Ca1 In1 La2 [P4/mmm] was studied in r2SCAN meta-GGA, where its In 5p orbital occupancy per atom equals 2.6 and its DOS-weighted average of E − E$_{F}$ over occupied In 5p states equals -1.15 eV.
Within r2SCAN meta-GGA, Au2 Cu1 Zn8 [C2/m] is found to have a Cu 3d orbital occupancy per atom of 9.8, a DOS-weighted average of E − E$_{F}$ over occupied Cu 3d states of -3.45 eV, an Au 5d orbital occupancy per atom of 9.8, a DOS-weighted average of E − E$_{F}$ over occupied Au 5d states of -5.28 eV, a Zn 3d orbital occupancy per atom of 10 and a DOS-weighted average of E − E$_{F}$ over occupied Zn 3d states of -7.75 eV.